Relaxed structures from a DFT study of these cases:
- an O vacancy with added NH near the interface of amorphous Al2O3 on monolayer MoS2
- an O vacancy near the interface of amorphous Al2O3 on monolayer MoS2

They can include metastable forms and reference structures, such as a clean host or a free molecule. Learned potentials proposed many of the starting structures, and made any amorphous part.

A periodic cell (Al60H9Mo16NO93S32, charge +1, net moment 1 μB), relaxed in r2SCAN+rVV10:
211
Lattice="12.6898 0 0 0 10.9897 0 0 0 19.6064" pbc="T T T"
S 8.164 4.408 1.439
S 11.357 4.408 1.446
S 0.254 7.161 1.449
S 9.751 7.164 1.441
S 0.228 1.672 1.529
S 3.426 1.661 1.473
S 6.582 1.66 1.453
S 9.76 1.657 1.451
S 1.824 4.408 1.492
S 4.994 4.408 1.462
S 3.423 7.151 1.47
S 6.576 7.155 1.461
S 1.859 9.892 1.496
S 5.002 9.896 1.473
S 8.167 9.9 1.451
S 11.333 9.904 1.465
Mo 1.841 0.75 3.032
Mo 5.009 0.743 3.025
Mo 8.169 0.743 3.006
Mo 11.337 0.739 3.029
Mo 3.419 3.492 3.034
Mo 6.588 3.493 3.013
Mo 9.756 3.502 2.998
Mo 1.833 6.244 3.025
Mo 5.003 6.232 3.029
Mo 8.169 6.236 3
Mo 11.345 6.246 2.991
Mo 0.231 8.986 3.018
Mo 3.433 8.972 3.041
Mo 6.594 8.985 3.023
Mo 9.755 8.993 3.013
Mo 0.238 3.509 3.052
S 9.751 7.159 4.549
S 0.241 1.663 4.595
S 3.431 1.655 4.58
S 6.596 1.663 4.575
S 9.75 1.675 4.555
S 1.833 4.422 4.597
S 5.011 4.399 4.587
S 8.176 4.41 4.565
S 11.323 4.432 4.551
S 3.42 7.142 4.596
S 6.599 7.15 4.579
S 0.234 7.156 4.57
S 1.823 9.89 4.561
S 5.016 9.903 4.59
S 8.177 9.908 4.577
S 11.339 9.901 4.58
H 11.252 6.079 6.491
H 2.023 10.664 6.59
H 8.222 7.209 6.835
H 8.892 1.499 6.93
O 11.504 3.359 7.246
H 3.271 2.337 7.288
O 2.307 2.668 7.342
N 11.245 6.126 7.512
O 2.313 10.946 7.473
O 10.746 9.004 7.66
O 12.383 0.594 7.84
O 9.382 1.461 7.755
O 4.778 2.073 7.78
O 8.445 7.051 7.763
O 0.905 8.832 7.899
Al 11.13 1.882 8.006
O 6.735 4.591 8.037
O 3.978 4.843 8.057
O 1.14 5.402 8.07
Al 1.342 1.372 8.219
Al 10.162 7.514 8.242
Al 12.184 4.575 8.263
Al 12.139 9.807 8.259
Al 5.355 3.62 8.411
Al 2.352 4.12 8.402
O 2.927 7.615 8.432
Al 1.169 7.16 8.476
Al 2.667 9.461 8.509
O 4.597 9.928 8.453
O 5.724 7.184 8.616
Al 5.237 0.654 8.698
Al 7.186 6.098 8.669
Al 4.138 6.416 8.817
O 6.899 1.092 9.141
O 0.562 2.883 9.169
Al 8.64 1.415 9.422
Al 5.589 8.767 9.406
O 2.304 1.155 9.693
O 10.731 1.927 9.758
O 11.62 4.703 9.933
O 10.171 7.178 9.934
O 0.261 7.276 9.98
O 12.1 9.919 10.046
O 2.763 3.855 10.096
O 5.35 3.428 10.211
O 9.372 10.969 10.183
O 6.938 9.358 10.294
O 2.2 9.702 10.257
O 7.663 6.2 10.368
O 4.877 0.62 10.483
Al 1.735 2.557 10.618
O 3.838 6.168 10.554
O 8.074 2.559 10.675
Al 11.818 3.044 10.73
Al 11.124 0.243 10.79
Al 11.578 6.293 10.773
Al 6.263 1.932 10.887
O 4.685 8.601 10.908
Al 0.623 8.829 10.938
Al 3.164 0.215 10.961
Al 4.107 4.466 11.149
Al 8.271 10.078 11.177
O 12.532 1.229 11.349
Al 9.007 7.131 11.382
Al 3.505 7.55 11.668
O 0.614 3.332 11.818
Al 6.908 5.614 11.843
Al 5.665 9.951 11.8
O 9.246 8.815 11.902
O 7.078 0.18 12.034
O 2.61 1.705 12.103
Al 8.879 3.11 12.111
O 10.62 3.426 12.091
O 10.28 6.142 12.107
O 1.823 7.901 12.103
O 12.625 5.719 12.269
O 12.128 8.439 12.347
O 5.386 4.981 12.35
O 3.959 10.411 12.423
O 10.64 10.829 12.519
O 2.953 4.382 12.642
O 5.893 2.289 12.653
O 7.759 4.308 12.726
O 7.811 6.794 12.802
Al 0.743 1.623 12.86
Al 1.071 4.468 13.115
Al 10.993 4.883 13.119
Al 10.646 9.135 13.126
O 8.828 1.79 13.242
Al 0.524 7.172 13.153
O 6.247 9.012 13.216
O 4.07 7.133 13.342
Al 3.245 2.711 13.633
O 1.407 0.05 13.673
Al 10.347 1.069 13.721
Al 7.101 1.243 13.664
Al 6.127 3.817 13.739
Al 3.15 10.816 13.871
Al 3.462 5.591 14.044
O 12.034 1.567 14.086
O 1.515 2.872 14.133
O 1.636 5.896 14.149
Al 8.165 5.714 14.162
Al 4.965 8.387 14.212
O 12.242 4.361 14.328
O 9.689 4.777 14.349
O 4.371 3.88 14.526
O 9.5 8.635 14.525
O 3.74 1.283 14.67
O 12.163 7.155 14.679
Al 7.542 9.133 14.806
O 11.738 9.748 14.848
O 6.987 10.892 14.84
O 6.9 2.609 14.863
O 6.604 5.247 14.851
O 3.686 9.489 14.924
Al 0.282 10.968 15.032
O 9.828 0.442 15.239
Al 12.638 2.839 15.401
O 6.077 8.24 15.543
Al 0.096 5.654 15.7
O 3.707 5.88 15.838
O 8.511 6.555 15.776
Al 10.157 7.149 15.819
Al 12.595 8.385 15.982
Al 9.956 4.354 16.083
O 1.192 9.644 16.13
Al 10.067 9.817 16.067
O 0.558 1.283 16.225
O 10.857 2.827 16.26
Al 4.453 4.333 16.305
Al 4.117 1.427 16.423
O 11.055 5.691 16.43
O 0.722 4.124 16.498
Al 2.916 9.52 16.509
O 8.292 9.623 16.476
Al 7.061 2.748 16.63
Al 7.135 5.502 16.644
O 1.02 7.015 16.644
Al 7.106 0.017 16.688
Al 9.894 1.408 16.71
O 3.389 2.997 16.845
O 8.382 4.123 16.824
O 10.969 8.38 16.785
O 5.769 1.308 16.909
O 5.947 4.083 17.096
Al 2.693 6.618 17.133
O 3.046 0.185 17.214
O 8.202 1.435 17.175
Al 5.617 8.078 17.235
O 3.682 8.15 17.34
O 10.613 0.005 17.505
Al 2.007 3.811 17.642
Al 1.391 0.77 17.662
O 6.364 6.647 17.723
O 5.994 9.788 17.735
H 11.402 10.853 18.066
O 2.696 5.274 18.211
H 5.454 10.235 18.397
O 1.528 2.341 18.554
O 0.353 10.795 18.643
H 0.575 9.943 19.021
H 0.95 2.348 19.34

A periodic cell (Al60H9Mo16NO93S32, charge +1, net moment 1 μB), relaxed in r2SCAN+rVV10:
211
Lattice="12.6898 0 0 0 10.9897 0 0 0 19.6064" pbc="T T T"
S 3.59 1.621 1.5
S 6.755 1.621 1.496
S 9.928 1.618 1.504
S 1.993 4.357 1.522
S 5.168 4.363 1.494
S 8.34 4.364 1.489
S 11.524 4.361 1.49
S 0.421 7.114 1.466
S 3.599 7.108 1.483
S 6.755 7.114 1.492
S 9.919 7.123 1.48
S 2.023 9.86 1.503
S 5.176 9.862 1.498
S 8.338 9.866 1.491
S 11.49 9.869 1.501
S 0.388 1.629 1.576
Mo 2.01 6.2 3.036
Mo 8.34 6.196 3.04
Mo 11.516 6.205 3.023
Mo 0.402 8.946 3.026
Mo 2.008 0.706 3.059
Mo 5.172 0.705 3.055
Mo 8.336 0.704 3.053
Mo 11.502 0.695 3.076
Mo 0.407 3.47 3.093
Mo 3.588 3.45 3.064
Mo 6.755 3.452 3.053
Mo 9.93 3.461 3.05
Mo 5.174 6.192 3.051
Mo 3.6 8.932 3.051
Mo 6.762 8.947 3.051
Mo 9.922 8.951 3.051
S 0.413 1.619 4.63
S 3.593 1.614 4.61
S 6.755 1.623 4.614
S 9.919 1.63 4.607
S 2.01 4.388 4.622
S 5.176 4.365 4.616
S 8.342 4.371 4.607
S 11.502 4.402 4.594
S 0.424 7.12 4.569
S 3.591 7.105 4.608
S 6.761 7.112 4.605
S 9.926 7.117 4.583
S 1.992 9.836 4.567
S 11.516 9.844 4.611
S 5.176 9.86 4.611
S 8.341 9.863 4.613
H 11.679 6.731 6.561
H 1.938 10.617 6.592
H 8.234 7.168 6.817
H 9.068 2.086 7.109
H 3.25 2.33 7.309
O 2.274 2.639 7.342
O 11.441 3.482 7.288
O 2.313 10.912 7.434
N 11.636 6.616 7.57
O 8.459 7.008 7.744
O 10.53 9.228 7.696
O 12.38 0.643 7.817
O 4.741 2.049 7.768
O 9.473 1.669 7.875
O 0.785 8.924 7.855
O 6.674 4.574 8.004
O 3.887 4.796 8.1
Al 12.036 4.876 8.094
O 1.112 5.34 8.066
Al 1.369 1.319 8.214
Al 11.283 2.026 8.176
Al 10.189 7.613 8.213
Al 12.033 9.891 8.224
Al 0.804 7.157 8.294
O 2.747 7.583 8.312
Al 5.283 3.615 8.402
O 4.558 9.898 8.445
Al 2.239 4.059 8.464
Al 2.555 9.392 8.473
Al 7.125 6.095 8.627
O 5.62 7.146 8.595
Al 5.173 0.621 8.697
Al 3.969 6.421 8.772
O 6.844 1.077 9.118
O 0.513 2.76 9.2
Al 8.555 1.408 9.401
Al 5.544 8.736 9.39
O 2.379 1.103 9.659
O 11.584 4.85 9.828
O 10.899 1.934 9.939
O 10.117 7.248 9.908
O 0.248 7.322 9.993
O 12.042 9.918 10.014
O 9.377 0.045 10.171
O 5.282 3.399 10.197
O 2.654 3.759 10.153
O 2.182 9.658 10.243
O 7.615 6.2 10.327
O 6.912 9.35 10.261
O 4.876 0.562 10.506
O 3.718 6.161 10.529
Al 1.638 2.39 10.641
O 8.034 2.571 10.648
Al 11.786 3.304 10.669
Al 11.205 0.291 10.818
Al 11.545 6.417 10.752
Al 6.216 1.928 10.873
O 4.672 8.568 10.911
Al 0.607 8.847 10.914
Al 3.152 0.149 10.959
Al 4.016 4.453 11.117
Al 8.254 10.107 11.109
Al 8.95 7.159 11.336
O 0.166 0.908 11.392
Al 3.449 7.548 11.652
O 0.501 3.229 11.827
Al 6.855 5.618 11.8
Al 5.654 9.944 11.774
O 9.192 8.845 11.871
O 7.075 0.181 12.014
O 10.57 3.549 12.024
O 2.621 1.667 12.139
Al 8.854 3.132 12.074
O 10.26 6.238 12.102
O 1.786 7.928 12.139
O 12.592 5.699 12.242
O 5.334 4.971 12.301
O 12.077 8.424 12.316
O 3.937 10.359 12.435
O 10.653 10.842 12.509
O 5.881 2.286 12.639
O 2.89 4.378 12.641
O 7.723 4.322 12.698
O 7.759 6.804 12.758
Al 0.784 1.534 12.92
Al 1.02 4.428 13.093
Al 10.961 4.95 13.098
Al 0.484 7.168 13.133
Al 10.586 9.124 13.052
O 8.84 1.816 13.219
O 6.229 9.02 13.213
O 4.03 7.125 13.336
Al 7.1 1.252 13.636
Al 3.232 2.705 13.619
Al 10.337 1.061 13.722
Al 6.105 3.823 13.702
O 1.437 0.027 13.801
Al 3.175 10.817 13.892
Al 3.402 5.591 14.031
O 12.026 1.549 14.087
O 1.498 2.855 14.134
Al 8.126 5.739 14.125
O 1.574 5.876 14.149
Al 4.936 8.382 14.192
O 12.201 4.349 14.305
O 9.659 4.817 14.321
O 4.354 3.889 14.493
O 9.491 8.651 14.491
O 3.764 1.295 14.67
O 12.118 7.155 14.665
O 6.893 2.623 14.839
O 6.572 5.259 14.828
Al 7.513 9.142 14.776
O 6.976 10.907 14.821
O 3.674 9.482 14.95
O 11.739 9.75 14.9
Al 0.272 10.963 15.104
O 9.807 0.436 15.231
Al 12.615 2.84 15.388
O 6.054 8.237 15.525
Al 0.086 5.651 15.663
O 8.485 6.579 15.741
O 3.662 5.866 15.836
Al 10.15 7.139 15.776
Al 9.939 4.358 16.045
Al 12.566 8.382 15.986
Al 10.056 9.804 16.041
O 10.831 2.828 16.232
O 0.527 1.303 16.262
Al 4.461 4.336 16.257
O 1.156 9.653 16.253
Al 4.114 1.443 16.421
O 11.04 5.684 16.408
O 0.706 4.124 16.478
Al 2.902 9.526 16.53
O 8.275 9.627 16.453
Al 7.054 2.762 16.605
Al 7.126 5.52 16.617
O 0.998 7.017 16.619
Al 7.099 0.027 16.664
Al 9.88 1.41 16.693
O 3.389 3.021 16.834
O 8.37 4.139 16.799
O 10.932 8.361 16.783
O 5.766 1.322 16.905
O 5.941 4.097 17.077
Al 2.663 6.62 17.133
O 3.046 0.203 17.217
O 8.192 1.447 17.162
Al 5.602 8.084 17.217
O 3.665 8.146 17.352
O 10.608 0.014 17.497
Al 1.996 3.826 17.619
Al 1.387 0.775 17.679
O 6.358 6.659 17.714
O 5.979 9.798 17.714
H 11.37 10.896 18.091
O 2.624 5.297 18.238
H 5.415 10.263 18.341
O 1.546 2.357 18.558
H 0.482 9.878 18.795
O 0.41 10.834 18.763
H 0.993 2.375 19.358

A periodic cell (Al60H9Mo16NO93S32, charge +1, net moment 1 μB), relaxed in r2SCAN+rVV10:
211
Lattice="12.6898 0 0 0 10.9897 0 0 0 19.6064" pbc="T T T"
S 6.553 1.708 1.444
S 9.729 1.706 1.445
S 8.134 4.453 1.43
S 11.326 4.454 1.439
S 0.223 7.206 1.437
S 9.721 7.211 1.43
S 8.136 9.949 1.442
S 0.198 1.721 1.518
S 3.399 1.707 1.463
S 1.792 4.453 1.482
S 4.964 4.454 1.452
S 3.393 7.198 1.459
S 6.546 7.203 1.451
S 1.833 9.939 1.485
S 4.973 9.943 1.462
S 11.303 9.954 1.453
Mo 1.811 0.797 3.021
Mo 4.98 0.79 3.015
Mo 8.139 0.791 2.999
Mo 11.306 0.787 3.021
Mo 3.389 3.538 3.024
Mo 6.557 3.539 3.005
Mo 9.726 3.549 2.991
Mo 0.208 3.556 3.043
Mo 1.804 6.289 3.013
Mo 4.973 6.278 3.019
Mo 8.138 6.283 2.989
Mo 11.314 6.293 2.981
Mo 0.202 9.035 3.002
Mo 3.404 9.018 3.031
Mo 6.564 9.032 3.014
Mo 9.725 9.042 3.001
S 11.293 4.48 4.544
S 9.718 7.208 4.535
S 1.791 9.937 4.546
S 0.211 1.709 4.585
S 3.402 1.701 4.569
S 6.564 1.71 4.567
S 9.717 1.721 4.553
S 4.98 4.446 4.578
S 1.804 4.468 4.588
S 8.144 4.458 4.556
S 0.208 7.206 4.553
S 3.39 7.188 4.585
S 6.568 7.196 4.569
S 11.31 9.948 4.567
S 4.986 9.95 4.581
S 8.147 9.955 4.567
H 11.274 6.349 6.407
H 2.056 10.627 6.565
H 8.195 7.222 6.828
H 9.1 1.789 7.012
H 3.295 2.372 7.267
O 2.325 2.674 7.328
O 11.517 3.417 7.28
N 11.213 6.273 7.423
O 2.383 10.92 7.432
O 10.742 9.068 7.627
O 12.463 0.606 7.841
O 4.792 2.057 7.773
O 8.42 7.08 7.759
O 9.518 1.567 7.852
O 0.93 8.841 7.865
O 6.705 4.587 8.042
Al 11.295 1.948 8.126
O 3.924 4.807 8.115
Al 12.123 4.757 8.149
O 1.126 5.428 8.057
Al 1.439 1.339 8.198
Al 10.121 7.603 8.231
Al 12.166 9.822 8.229
Al 5.323 3.611 8.416
O 2.953 7.615 8.417
Al 2.266 4.072 8.478
Al 1.2 7.184 8.465
Al 2.719 9.456 8.496
O 4.633 9.91 8.46
O 5.721 7.166 8.627
Al 5.239 0.643 8.7
Al 7.181 6.09 8.666
Al 4.132 6.393 8.828
O 6.909 1.069 9.117
O 0.617 2.852 9.165
Al 8.617 1.387 9.405
Al 5.632 8.754 9.413
O 2.439 1.133 9.651
O 10.968 1.93 9.896
O 11.641 4.843 9.851
O 10.171 7.247 9.919
O 0.306 7.314 9.972
O 12.115 9.889 10.005
O 9.45 0.032 10.179
O 5.335 3.394 10.213
O 2.711 3.799 10.165
O 2.253 9.686 10.243
O 7.001 9.349 10.282
O 7.687 6.197 10.357
O 4.937 0.575 10.507
Al 1.697 2.418 10.643
O 8.1 2.562 10.646
O 3.818 6.156 10.564
Al 11.835 3.281 10.688
Al 11.3 0.281 10.808
Al 11.601 6.413 10.774
Al 6.278 1.928 10.888
O 4.744 8.581 10.922
Al 0.67 8.869 10.929
Al 3.21 0.19 10.975
Al 4.084 4.441 11.148
Al 8.336 10.109 11.148
O 0.23 0.945 11.362
Al 9.009 7.168 11.377
Al 3.534 7.553 11.673
O 0.565 3.261 11.826
Al 6.919 5.615 11.828
Al 5.717 9.952 11.8
O 9.275 8.847 11.909
O 7.136 0.182 12.028
O 10.624 3.534 12.033
O 2.685 1.689 12.132
Al 8.905 3.126 12.081
O 10.316 6.223 12.107
O 1.854 7.922 12.112
O 12.653 5.713 12.24
O 5.398 4.967 12.328
O 12.149 8.42 12.311
O 3.999 10.379 12.44
O 10.729 10.849 12.501
O 5.943 2.285 12.652
O 7.783 4.316 12.709
O 2.957 4.378 12.656
O 7.819 6.805 12.784
Al 0.827 1.55 12.902
Al 1.082 4.439 13.098
Al 11.014 4.942 13.111
Al 0.559 7.167 13.137
Al 10.686 9.145 13.109
O 8.891 1.809 13.221
O 6.285 9.019 13.229
O 4.096 7.13 13.35
Al 3.283 2.708 13.639
Al 10.393 1.064 13.716
Al 7.157 1.251 13.657
Al 6.159 3.819 13.728
O 1.488 0.035 13.771
Al 3.225 10.819 13.898
Al 3.471 5.589 14.044
O 12.076 1.562 14.073
O 1.547 2.86 14.133
O 1.644 5.886 14.141
Al 8.181 5.737 14.151
Al 4.995 8.386 14.216
O 12.26 4.359 14.306
O 9.713 4.814 14.333
O 4.406 3.884 14.519
O 9.54 8.642 14.517
O 3.807 1.293 14.683
O 12.189 7.155 14.659
O 6.627 5.256 14.84
Al 7.568 9.142 14.799
O 11.786 9.741 14.843
O 7.026 10.905 14.836
O 6.952 2.62 14.854
O 3.728 9.486 14.953
Al 0.325 10.953 15.078
O 9.859 0.433 15.223
Al 12.665 2.838 15.386
O 6.109 8.242 15.547
Al 0.131 5.652 15.675
O 3.721 5.875 15.838
O 8.53 6.573 15.766
Al 10.184 7.151 15.802
Al 12.623 8.375 15.978
Al 9.985 4.361 16.062
Al 10.096 9.812 16.06
O 0.572 1.293 16.241
O 10.879 2.829 16.229
O 1.208 9.642 16.197
Al 4.487 4.335 16.295
Al 4.153 1.435 16.439
O 11.086 5.694 16.411
O 0.75 4.124 16.479
Al 2.945 9.525 16.532
O 8.322 9.628 16.471
Al 7.098 2.756 16.622
Al 7.164 5.511 16.636
O 1.048 7.01 16.627
Al 7.139 0.023 16.684
Al 9.926 1.409 16.691
O 3.421 3.007 16.848
O 8.415 4.136 16.811
O 10.997 8.376 16.778
O 5.808 1.318 16.913
O 5.981 4.089 17.085
Al 2.716 6.62 17.137
O 3.071 0.198 17.224
O 8.239 1.442 17.165
Al 5.646 8.082 17.238
O 3.709 8.148 17.352
O 10.65 0.01 17.487
Al 2.029 3.82 17.634
Al 1.412 0.78 17.676
O 6.391 6.648 17.721
O 6.023 9.793 17.732
H 11.432 10.877 18.062
O 2.703 5.282 18.219
H 5.5 10.235 18.411
O 1.547 2.356 18.555
O 0.37 10.83 18.681
H 0.536 9.92 18.93
H 0.963 2.373 19.337

A periodic cell (Al60H9Mo16NO93S32, charge +3, net moment 1 μB), relaxed in r2SCAN+rVV10:
211
Lattice="12.6898 0 0 0 10.9897 0 0 0 19.6064" pbc="T T T"
S 6.532 1.689 1.439
S 9.71 1.687 1.442
S 4.944 4.437 1.446
S 8.115 4.436 1.424
S 11.306 4.436 1.434
S 0.204 7.19 1.433
S 6.526 7.186 1.442
S 9.703 7.194 1.423
S 8.117 9.933 1.435
S 11.288 9.938 1.448
S 0.178 1.697 1.516
S 3.376 1.687 1.461
S 1.774 4.436 1.479
S 3.372 7.181 1.455
S 1.81 9.923 1.485
S 4.95 9.926 1.46
Mo 1.79 0.776 3.018
Mo 4.958 0.773 3.009
Mo 8.117 0.774 2.991
Mo 11.286 0.768 3.016
Mo 0.186 3.538 3.036
Mo 3.369 3.521 3.016
Mo 6.536 3.523 2.993
Mo 9.705 3.532 2.983
Mo 1.784 6.27 3.005
Mo 4.953 6.262 3.007
Mo 8.116 6.266 2.976
Mo 11.293 6.277 2.973
Mo 0.182 9.018 2.996
Mo 3.381 9 3.025
Mo 6.543 9.014 3.002
Mo 9.706 9.025 2.989
S 9.696 1.704 4.542
S 8.122 4.444 4.541
S 11.273 4.461 4.531
S 0.188 7.189 4.541
S 9.695 7.192 4.519
S 1.772 9.916 4.542
S 0.19 1.693 4.575
S 3.382 1.686 4.559
S 6.544 1.695 4.554
S 1.784 4.45 4.574
S 4.962 4.431 4.564
S 3.372 7.168 4.573
S 6.548 7.179 4.554
S 4.968 9.931 4.569
S 8.127 9.936 4.552
S 11.288 9.926 4.558
H 11.235 6.417 6.394
H 2.062 10.662 6.572
H 8.195 7.31 6.86
H 9.11 1.825 7.029
H 3.314 2.416 7.279
O 2.331 2.72 7.322
O 11.521 3.446 7.282
N 11.202 6.334 7.411
O 2.392 10.963 7.434
O 4.773 2.115 7.747
O 10.756 9.144 7.719
O 12.477 0.645 7.84
O 8.434 7.141 7.783
O 9.528 1.594 7.866
O 0.945 8.89 7.879
O 6.722 4.635 8.032
O 1.121 5.475 8.023
Al 11.303 1.976 8.13
Al 12.113 4.812 8.119
O 3.943 4.867 8.078
Al 1.446 1.388 8.19
Al 10.129 7.656 8.267
Al 12.208 9.881 8.255
Al 5.337 3.662 8.393
Al 2.292 4.147 8.426
O 2.962 7.653 8.422
Al 1.215 7.224 8.457
Al 2.732 9.497 8.508
O 4.622 9.947 8.472
O 5.74 7.214 8.63
Al 5.219 0.689 8.668
Al 7.197 6.132 8.679
Al 4.155 6.44 8.821
O 6.894 1.072 9.041
O 0.609 2.874 9.181
Al 8.566 1.382 9.379
Al 5.632 8.796 9.425
O 2.425 1.16 9.653
O 11.642 4.888 9.825
O 10.985 1.923 9.913
O 10.187 7.277 9.945
O 0.313 7.349 9.961
O 2.722 3.885 10.125
O 12.177 9.984 10.072
O 9.408 0.033 10.175
O 5.339 3.444 10.194
O 6.997 9.36 10.319
O 2.257 9.722 10.266
O 7.705 6.213 10.37
O 4.926 0.667 10.469
Al 1.774 2.503 10.603
O 8.072 2.534 10.649
Al 11.814 3.33 10.643
O 3.849 6.184 10.556
Al 11.146 0.276 10.796
Al 11.616 6.444 10.786
Al 6.239 1.968 10.889
O 4.743 8.603 10.935
Al 3.247 0.219 10.968
Al 0.713 8.85 10.957
Al 4.108 4.482 11.142
Al 8.325 10.105 11.192
O 0.183 0.935 11.367
Al 9.028 7.172 11.404
Al 3.56 7.55 11.689
O 0.53 3.141 11.804
Al 6.934 5.62 11.837
O 9.291 8.854 11.935
Al 5.743 9.911 11.851
O 10.612 3.547 11.999
O 7.125 0.164 12.069
O 2.673 1.696 12.106
Al 8.895 3.112 12.078
O 10.353 6.237 12.127
O 1.876 7.907 12.118
O 0.005 5.658 12.207
O 5.406 4.983 12.336
O 12.161 8.383 12.294
O 4.046 10.427 12.435
O 10.728 10.844 12.503
O 2.96 4.351 12.631
O 5.914 2.291 12.658
O 7.779 4.303 12.708
O 7.845 6.794 12.802
Al 0.897 1.54 12.946
Al 1.089 4.401 13.108
Al 11.008 4.926 13.113
Al 0.581 7.124 13.131
Al 10.718 9.129 13.144
O 8.899 1.798 13.224
O 6.295 8.975 13.266
O 4.101 7.112 13.364
Al 3.329 2.699 13.627
O 1.516 0.006 13.744
Al 10.4 1.055 13.73
Al 7.149 1.24 13.669
Al 6.168 3.822 13.734
Al 3.264 10.793 13.907
O 12.101 1.539 14.052
O 1.576 2.845 14.121
Al 3.479 5.569 14.053
O 1.655 5.849 14.136
Al 8.187 5.729 14.172
O 12.266 4.326 14.288
O 9.712 4.793 14.335
Al 5.012 8.335 14.258
O 4.409 3.888 14.518
O 9.55 8.625 14.545
O 12.21 7.124 14.641
O 3.815 1.282 14.682
Al 7.575 9.124 14.827
O 11.816 9.704 14.787
O 6.949 2.611 14.856
O 6.631 5.25 14.854
O 7.034 10.89 14.853
O 3.74 9.456 14.958
Al 0.342 10.921 15.062
O 9.889 0.409 15.236
Al 12.654 2.816 15.394
O 6.124 8.218 15.587
Al 0.138 5.634 15.674
O 8.537 6.555 15.79
Al 10.184 7.141 15.821
O 3.725 5.863 15.851
Al 12.641 8.349 15.953
Al 9.987 4.348 16.066
Al 10.089 9.795 16.088
O 0.578 1.266 16.223
O 10.884 2.812 16.219
O 1.213 9.63 16.193
Al 4.497 4.325 16.301
Al 4.159 1.425 16.443
O 11.095 5.681 16.404
O 0.752 4.101 16.469
Al 2.954 9.505 16.538
O 8.326 9.615 16.497
Al 7.103 2.744 16.628
O 1.058 6.994 16.618
Al 7.141 0.012 16.702
Al 9.931 1.396 16.7
Al 7.171 5.499 16.659
O 3.426 2.997 16.849
O 8.422 4.119 16.822
O 11.025 8.371 16.771
O 5.812 1.308 16.923
O 5.987 4.078 17.097
Al 2.719 6.604 17.15
O 3.077 0.182 17.219
O 8.245 1.43 17.168
Al 5.656 8.07 17.276
O 3.713 8.133 17.372
O 10.652 -0.001 17.507
Al 2.03 3.803 17.628
Al 1.414 0.757 17.665
O 6.405 6.635 17.76
O 6.028 9.787 17.759
H 11.436 10.88 18.081
O 2.684 5.266 18.236
H 5.468 10.25 18.393
O 1.54 2.336 18.547
O 0.399 10.807 18.704
H 0.488 9.855 18.782
H 0.929 2.365 19.305
